Simulation summary

1. F-for-Se substitution in suspended single-layer SnSe with puckered (phosphorene-like) structure: HSE06 hybrid DFT (remark: the defect holds the carrier little better than the perfect sheet does; an unsure charge correction; such values missed their lab check) (-/2-) thermodynamic transition level above the valence band edge 1.71 eV, (-/2-) thermodynamic transition level below the conduction band edge -0.11 eV, (-1/-2) charge transition level relative to the vacuum level -3.06 eV
2. monoclinic ZrO2 [P21/c], Pb_{Zr} defect, charge +1, spin 1/2, about C1 symmetry, nucleus: O with 3 Zr at 2.06 to 2.14 Å, 4.94 Å from the atom with the most spin: r2SCAN on HSE06 geometries (remark: in a test radical the isotropic part was over 25% off the all-electron value) ¹⁷O isotropic hyperfine coupling constant -5.50 MHz, ¹⁷O dipolar hyperfine coupling T (A∥ = a_iso + 2T) -5.64 MHz
3. aluminum nitride AlN [P63mc], Li interstitial at the a+c mixed threading dislocation core, Burgers vector b = 1/3⟨11-23⟩, ξ ∥ [0001], glide plane (1-100), most stable core structure found, defect spacing of 10.0 Å along the dislocation line: HSE06 on r2SCAN geometries (remark: the same calculation in r2SCAN missed its lab check in Si; the core shifts or is rebuilt, so it depends on the defects' spacing; may not be converged with the cell's size) E_b to the dislocation (E_b > 0 attractive), E_F at midgap, q_core = 0, q_bulk = +1 1.53 eV, binding energy to the dislocation in charge state +1 (positive = attractive) 1.22 eV
4. CHCHCCCH* → C2H2* + CHCC* on Co/Si-terminated CoSi2(110): rev-vdW-DF2 (remark: this method missed its lab check; the surface itself rearranges) activation barrier relative to the adsorbed reactant 1.52 eV
5. excess fluorine atom in a-Ti37Al27C36, averaged over the simulated samples: r2SCAN meta-GGA (remark: not checked against measurements; a site's energy may be too low, if the glass itself settled; a cell of the glass isn't fully settled; a most stable site has a host atom moved to another place, and a lower one may have been missed; the glass itself settled at a site, which makes this unsure; a learned potential made the glass) ZPE correction to E_s at the most stable site from F2 gas 0.02 eV
6. rutile SnO2 [P42/mnm], (V_{Sn}–Ta_{Sn}) defect complex, charge -2, spin 1/2, about C1 symmetry, nucleus: Sn with 6 O at 2.06 to 2.08 Å, 3.57 Å from the atom with the most spin: DD-PBE0 on HSE06 geometries (remark: the isotropic part lacks core polarization) a_iso(¹¹⁹Sn) 23.0 MHz, anisotropic part (A∥ − a)/2 of the ¹¹⁹Sn hyperfine interaction -0.83 MHz
7. BaF2(111), reaction Ba(C2H5)* + F* + C2H6(g) → Ba(C2H5)2* + HF(g) at a top Ba atom (originally bonded to 7 F), simulation cell with a 1.48 nm² cross-section parallel to the surface: rev-vdW-DF2//r2SCAN+rVV10 (remark: not checked against measurements) reaction energy of the ligand uptake step 3.20 eV
8. the reactant complex of the gas-phase protolysis HfF4 + H2O2 → Hf(OOH)F3 + HF, singlet: r2SCAN-D4//ωB97X-D3(BJ) (remark: not checked against measurements) ΔH(298 K) relative to separated reactants -73.2 kJ/mol
9. NbF5 adsorbed on I-precovered (5.2 nm⁻²) Si-terminated NbSi2(10-12), 1.53 nm² of surface per periodic cell: rev-vdW-DF2 (remark: this method missed its lab check on clean surfaces; a ligand has nearly left the adsorbed molecule; it binds differently on the clean surface) shift in adsorption energy vs. the clean surface (positive if weaker) 0.13 eV
10. a bilayer of MoSSe (S-Mo-Se from the bottom) on MoSSe (Se-Mo-S from the bottom) sliding from AbA BcB to AbA CaC stacking, under a vertical pressure of 1 GPa, sites lettered from the bottom, anions in capitals: optB86b-vdW (remark: not checked against measurements) lattice constant (fixed at the monolayer value) 3.225 angstrom, change in the potential step ΔV = V(vacuum above) − V(vacuum below) 176.6 mV, switchable 2D polarization (half the absolute change in out-of-plane dipole moment per unit area) 0.782 pC/m, monolayer C11^2D 127.1 N/m, monolayer C12^2D 28.4 N/m
11. the reaction NH* → H* + N* on Si-terminated HfSi(210) (axes b < c < a): r2SCAN+rVV10//rev-vdW-DF2 (remark: not checked against measurements) ΔE_r (each adsorbed species calculated separately) 0.43 eV
12. hydroxylated monoclinic HfO2(-111), with 2.3 terminal OH and 2.3 bridging OH per nm², O atom (in H3OSi; bonded to H and Si, and to Hf of the surface) of the adsorbed product of the step O-SiH2(NEt2)* + H2O → O-SiH2(OH)* + HNEt2 (earlier: SiH2(NEt2)2 binds at O-H and loses NEt2 as HNEt2), coverage 0.76 per nm²: r2SCAN+rVV10 (remark: the product may have lower forms) O–H bond length 0.96 angstrom, O–Si bond length 1.75 angstrom, interatomic distance of the O-Hf bond (adsorbate to substrate) 2.23 angstrom, height along the surface normal, measured from the adsorbate-free slab's topmost heavy atom 0.3 angstrom